Computed values

With DFT-r2SCAN, we obtain for VRuO4 in Cm (non-spin-polarized) a volume per atom of 10.2 Å^3/atom.
With r2SCAN+U, we obtain for Fe3O4F in Cc a volume per atom of 10.4 Å^3/atom.